Simulation summary

With HSE06 ΔSCF on r²SCAN+rVV10 geometries, we obtain for a Ti atom (in C9H21O3Ti; bonded to 3 O, and to 2 O of the surface) of the adsorbed product of the step Ti(OiPr)4 → Ti(OiPr)3* + OiPr* on clean anatase TiO2(101) (0.86 nm⁻² coverage) (remark: its lab check passed, but had no case like this; its calibration, in a metal, may not carry over; the product may have lower forms; less sure for a transition metal in a compound) a Ti 2p3/2 BE (vs. E_vac of the adsorbate-free surface, one-point calibration to experiment) of 463.60 eV.

With RPBE ΔSCF on r²SCAN+rVV10 geometries, we obtain for a surface Ti atom (bonded to 5 N, and to Cl of the adsorbate; level with the adsorbate-free surface's top heavy atom; one of 3 alike) beside intact adsorbed GaCl3 on clean (100)-oriented TiN surface (0.86 nm⁻² coverage) (remark: its lab check passed, but had no case like this; partly dissociated, with a bond stretched by over 18%; its calibration, in a metal, may not carry over; at best metastable, as a reacted form is lower) an E_B(Ti 2p3/2) (E_F = 0, calibrated to one experimental line) of 454.99 eV.

With PBEsol ΔSCF on r²SCAN+rVV10 geometries, we obtain for a surface Ti atom (bonded to H and 8 Si, and to C of the adsorbate; level with the adsorbate-free surface's top heavy atom; one of 2 alike) beside intact adsorbed Ta(NMe2)5 on bare (001) surface of C54-TiSi2 (0.64 nm⁻² coverage) (remark: its lab check passed, but had no case like this; the thin slab distorts; the surface is metastable, as it has a lower form; its calibration, in a metal, may not carry over; at best metastable, as a reacted form is lower) an E_B(Ti 2p3/2) (E_F = 0, calibrated to one experimental line) of 453.80 eV.

With RPBE ΔSCF on r²SCAN+rVV10 geometries, we obtain for a surface Ti atom (bonded to 9 Ti, and to O and C of the adsorbate; level with the adsorbate-free surface's top heavy atom; one of 2 alike) beside reacted HCOOH (split into CHO2 (on Ti) and H (on Ti)) on pristine Ti(0001) (0.84 nm⁻² coverage) (remark: its lab check passed, but had no case like this; other products may be lower) an E_B(Ti 2p3/2) (E_F = 0, calibrated to one experimental line) of 453.78 eV and a Ti 2p3/2 binding energy shift relative to the substrate peak of 0.05 eV.

Calculations on a Ti atom (bonded to 3 N at 2.05 to 2.09 Å and 3 O at 2.13 to 2.18 Å; bonded to the added O; in the electrode's outer plane that the polarization points towards) at interstitial O (1.2 Å outside the electrode's outer plane that the polarization points towards) in a stack of TiN(111)/o-Hf0.5Zr0.5O2/TiN(111) capacitor with 5.6 excess O atoms/nm² with PBEsol ΔSCF on r²SCAN geometries (remark: atoms' shifts narrowly missed their lab check; one small model of the interface; the oxide has a head-to-head domain wall; includes a wider rearrangement of the stack; atoms move off their sites) yield a Ti 2p3/2 core-electron binding energy (CEBE) from the Fermi level, with one-line calibration to experiment of 455.38 eV, a Ti 2p core-level shift relative to the mean binding energy inside the defect-free electrode of -0.21 eV, an initial-state contribution to the Ti 2p core-level shift relative to the mean line position inside the electrode without the defect of -0.03 eV and a ΔE_B(Ti 2p), final-state component, with zero at the mean line inside the electrode of the defect-free stack of -0.18 eV.